Calculated properties

When Al substituting for In in Pt4Pd5In4 (space group P-1) (1 in 8) is calculated with HSE06 hybrid DFT (remark: doubtful: it includes the strain energy of another functional's geometry), the substitution energy E$_{sub}$ is -0.83 eV.
When MgAl$_{2}$GeN$_{4}$ (space group Pm) is calculated with DD-PBE0, the theoretical largest energy gap near the Fermi level is 4.161 eV and the theoretical energy gap between occupied and unoccupied states is 4.161 eV.
In experiments on NiSi (Pnma), the work function is 4.84 eV (approximate value). We ran r2SCAN meta-GGA on the (100) surface of NiSi (space group Pmmn) (4.4 Å thin film) (remark: doubtful) and found that its work function is 4.74 eV.
When a neutral In vacancy (next to 1 Ga, 1 Se and 2 Te) in In3GaTe2Se2 (space group Pm) (32-atom cell, from the pure elements) is calculated with rVV10, the formation enthalpy is 1.88 eV.
We ran SevenNet-l3i5+D3(BJ) (machine-learned potential) on Sr$_{2}$B$_{4}$SnPbS$_{12}$ (space group P-1) and found that its E$_{f}$ is -0.79 eV/atom.
When a freestanding sheet of NbSn$_{2}$S$_{6}$ (space group P-31m) (1-layer-thick film) is calculated with DFT-LDA, the theoretical electronic band gap is 0.00 eV.
When a neutral H interstitial in Pt4S4Se3Te (space group P3m1) (36-atom cell, from the pure elements) is calculated with optB88-vdW (remark: doubtful: it includes the strain energy of another functional's geometry), the formation enthalpy is 0.55 eV.
When Fe substituting for Zn in stannite Cu2ZnGeSe4 (space group I-42m) (1 in 4) is calculated with vdW-DF2 (remark: doubtful: the moment doesn't fit the electron count, so bands are partly filled on this k-mesh), the total spin moment per cell is 3.627 μ_B and the highest spin moment of any atom is 3.042 μ_B.